Simulation summary

Calculations on hexagonal ZrPtZn in P-62m with DFT (LDA) yield a formation energy of -0.84 eV per atom.
With DFT-r2SCAN, we obtain for the point defect Ca_{i}^{0} in tetragonal CaLa4Se5 in I4/m (30-atom cell, from the pure elements) a formation energy of 3.96 eV.
With DFT-r2SCAN, we obtain for the point defect Ge_{C} in tetragonal dititanium carbide in I41/amd (1 in 8) a density of states within about 0.4 eV of the Fermi level of 0.574 states/eV per atom.
As measured, Sb2OS2 (kermesite, P-1) has a density of 4.68 g/cm³ (specific gravity). Calculations on orthorhombic antimony oxysulfide in Cmc21 with DFT-HSE06 yield a lattice constant a of 3.822 Å, a lattice constant b of 16.41 Å, a lattice constant c of 7.084 Å, a density of 4.840 g/cm³, a mean distance to the nearest neighbour of 2.312 Å and a shortest distance between two atoms of 2.111 Å.
Calculations on the (100) surface of IrCoNi2Al4 in I4mm (6.0 Å film) with DFT-r2SCAN yield a computed band gap of 0.00 eV.
With DFT-HSE06, we obtain for the monoclinic CdZnS2 (010) surface in Cm (5.9 Å film) an electron affinity of 3.51 eV.
Calculations on orthorhombic VNi7 in Amm2 with SevenNet-l3i5 (machine-learned potential) yield a volume of 10.9 Å³ per atom.
With DFT-PBEsol, we obtain for the point defect He_{i}^{0} in hexagonal LuCuO2 in P63/mmc (32-atom cell, from the pure elements) a formation energy of 0.64 eV.
With WC, we obtain for Lu substituting for Ba in Ba2LaRuO6 in R-3 (1 in 6) (remark: not the ground state) a net spin moment of the cell of 8 μB and a largest spin moment on one atom of 1.752 μB.
Calculations on a neutral Cu vacancy in Cu2CdSnS3Se in Cm (32-atom cell, from the pure elements) with DFT-r2SCAN yield a formation energy of 0.75 eV.
Calculations on orthorhombic CoNi3Cu2 in Pmn21 with HSE03 yield a magnetic moment of 0.72 μB per atom.
With r2SCAN-L, we obtain for the monoclinic MgPd2Ag6 (001) surface in C2/m (18.0 Å film) a work function of 4.27 eV.
Calculations on the point defect Se_{Te} in tetragonal ZrInTe in P4/nmm (1 in 8) with HSEsol yield a density of states within about 0.4 eV of the Fermi level of 0.400 states/eV per atom.
With DFT-r2SCAN, we obtain for the orthorhombic InGa2AsSb2 (010) surface in Imm2 (12.9 Å film) an electron affinity of 4.01 eV.
Calculations on tetragonal CrCuAl in P4/nmm with WC yield a density of states within about 0.2 eV of the Fermi level of 0.419 states/eV per atom.
With SevenNet-0+D3(BJ) (machine-learned potential), we obtain for the (010) surface of MgSnPAs in Cc (8.5 Å film) a surface energy of 0.74 J/m².